{"formula": "Ti4NbCN4", "sg": "I4/mmm", "case": "neutral N vacancy (next to 6 Ti), 50-atom cell", "xc": "r2SCAN meta-GGA", "density of states within about 0.4 eV of the Fermi level [states/eV per atom]": 0.407}
{"formula": "TiMo5Ir2", "sg": "P-4m2", "case": "neutral titanium vacancy (V_Ti), 32-atom host supercell", "xc": "DFT (PBEsol)", "density of states within about 0.4 eV of the Fermi level [states/eV per atom]": 0.963}
{"formula": "TaNbMoMn", "sg": "F-43m", "case": "(110) facet, slab thickness = 6.6 Å", "xc": "r2SCAN meta-GGA", "theoretical band gap [eV]": 0.0}
{"formula": "Ba2AuO4", "sg": "I4/mmm", "xc": "MACE-MPA-0 (machine-learned potential)", "lowest optical phonon at the zone centre (negative if imaginary) [cm⁻¹]": 72.15}
{"formula": "ZrMnRh2", "sg": "Fm-3m", "case": "neutral Zr vacancy, 32-atom cell, from the pure elements", "xc": "DFT (PBEsol)", "formation energy [eV]": 3.8}
{"formula": "LaRuIrP2", "sg": "I-4m2", "xc": "HISS", "density of states within about 0.4 eV of the Fermi level [states/eV per atom]": 0.289}
{"formula": "alpha-boron", "sg": "R-3m", "case": "(10-11) facet, slab thickness = 4.0 Å", "xc": "HSE06 hybrid DFT", "theoretical band gap [eV]": 0.5, "observed": "bulk B (phase not stated): band gap = 1.5 eV (0 K)"}
{"formula": "Mo2STe3", "sg": "Pmn21", "case": "isolated sheet, 2-layer", "xc": "r2SCAN+rVV10", "cleavage energy [J/m²]": 0.4}